| Crystal | Space group | System | Method | Remark | Result |
|---|---|---|---|---|---|
| SiSn | Pmma | (001) surface, 12.2 Å film, hydrogen-capped | HSE | - | computed band gap E_g 0.99 eV |
| TiWN | P3m1, trigonal | - | LDA | doubtful: it includes the strain energy of another functional's geometry | formation energy -1.20 eV per atom |
| GaAl3Sb2As2 | Pm | - | HSE | doubtful: it includes the strain energy of another functional's geometry | ΔH_mix relative to GaAl3Sb4 (Pm) and GaAl3As4 (Pm) 24.99 meV atom⁻¹ |
| calcite-type AlBO3 | R-3c | Si substituting for B, 1 in 8 | GGA-PBE | - | total magnetization of the cell 1 μB; highest spin moment of any atom 0.313 μB |
| Na3Pb2 | Cmmm, orthorhombic | - | LDA | - | volume per atom 28.6 Å³/atom |
| ZrMoTeO8 | P3m1, trigonal | - | PBE+D3(BJ) | doubtful: the cell and its end members may not have kept one structure | ΔH_mix relative to ZrMo2O8 (P-3m1) and ZrTe2O8 (P-3m1) 1.598 meV atom⁻¹ |
| epsilon-Ti2N | - | neutral interstitial hydrogen atom, 24-atom cell | LDA | - | density of electronic states g(E) within roughly 0.4 eV on either side of the Fermi level 0.502 states/eV per atom |
| Ga2NP | P3m1, trigonal | (11-20) surface plane, 3.5 Å film | WC | doubtful: it includes the strain energy of another functional's geometry | surface energy per unit area 0.51 J m-2 |